DFT results

crystal, case, method, remark, result
NiCl on Si-terminated NiSi₂(111) with 8.7 Cl atoms per nm² preadsorbed, simulation cell of 1.15 nm² in the surface plane, RPBE//rev-vdW-DF2, "the same calculation in rev-vdW-DF2 missed its lab check on clean surfaces; the surface itself rearranges; the layer rearranges into a higher form than its reference, and a lower one may exist", formation energy referenced to solid Ni and gas-phase HCl and H₂ 0.97 eV; shift in adsorption energy vs. the clean surface (positive if weaker) 2.12 eV
adsorbate-free Ti(0001) surface, "ordered monolayer of the carboxylic acid C13H26O2 (R-COOH → RCOO* + ½ H2, R = dodecyl), molecules packed at 5.39 per nm², 2 to a cell", r2SCAN+rVV10 on rev-vdW-DF2 geometries, "not checked against measurements; r2SCAN+rVV10's magnetism here may be an artefact; a carboxylate has bent over, and binds through its carbon too; without spin, though the layer may be magnetic", SAM formation energy per molecule vs the unfunctionalized surface and gas-phase precursor (negative if exothermic) -5.96 eV